Computed values

Calculations on Sn4Sb3 [R-3m, rhombohedral] with r²SCAN+rVV10 yield a cell volume per atom of 29.0 Å^3/atom. Calculations on NaTiHg [P21/m, monoclinic] with r²SCAN yield a largest atomic magnetic moment of 1.05 μB, a saturation magnetization of 0.00 T and an abs(P(E_F)) of 0.00 %. Calculations on Mn3InGaAs4 [Cmmm, orthorhombic] with r²SCAN+rVV10 yield a formation energy of -0.13 eV/atom. Calculations on Cs3MnCl5 [I4/mcm, tetragonal] with r²SCAN+U yield a bulk modulus K of 13 GPa. With r²SCAN+rVV10, we obtain for CuPCl [Cmcm] a crystal density of 3.76 g cm⁻³, a cohesive energy of 3.46 eV/atom and a DOS at the Fermi level of 0.482 per eV per atom. With PBEsol+DMFT at 600 K with a fixed double counting, paramagnetic, we obtain for Ti4Cr2AlSn [I-42d, tetragonal] a band gap of the paramagnetic state from DMFT of 0.0 eV, a DMFT quasiparticle mass enhancement m*/m_b of 2.37, an electronic specific heat coefficient γ per formula unit from dynamical mean-field theory of 67.0 mJ/(mol K²), an equal-time local moment from DMFT of 2.72 μB and a local magnetic moment at long times in dynamical mean-field theory of 1.68 μB. Calculations on Y3TiO6 [P1] with r²SCAN+U yield a crystal density of 5.05 g cm⁻³ and a formation energy ΔE_cp relative to the most competing phases of 84 meV/atom. Calculations on V2CuSn [P21/m] with r²SCAN yield a formation energy of -0.06 eV/atom. Calculations on Ba2Bi2OSe4 [C2/m, monoclinic] with r²SCAN yield a crystal density of 6.40 g cm⁻³, a formation energy ΔE_cp relative to the most competing phases of 38 meV/atom and a cohesive energy of 3.88 eV/atom. With r²SCAN+U, we obtain for CuPdO2 [P42/mmc, tetragonal] a cell volume per atom of 11.7 Å^3/atom. With r²SCAN+rVV10, we obtain for Sr3C4Te [C2/m, monoclinic] a crystal density of 3.91 g cm⁻³, a formation energy ΔE_cp relative to the most competing phases of 42 meV/atom and a cohesive energy of 5.49 eV/atom. With r²SCAN, we obtain for Ti5SiSb2 [Pnma] a bulk modulus K of 126 GPa. Calculations on CaIn2 [P63/mmc, hexagonal] with r²SCAN yield a crystal density of 5.52 g cm⁻³, a formation energy ΔE_cp relative to the most competing phases of -119 meV/atom, a cohesive energy of 2.89 eV/atom and a DOS at the Fermi level of 0.12 per eV per atom. With r²SCAN+rVV10, we obtain for LiZn2GaSe4 [I-42m, tetragonal] a crystal density of 4.81 g cm⁻³, a formation energy ΔE_cp relative to the most competing phases of 3 meV/atom and a cohesive energy of 3.29 eV/atom. With r²SCAN, we obtain for MgSc2Se4 spinel a cell volume per atom of 24.9 Å^3/atom. With r²SCAN+rVV10, we obtain for K3Mn5Al2Ge2O18 [C2/m, monoclinic] (remark: the magnetic order is undecided) a magnetic moment of 0.13 Bohr magnetons per atom.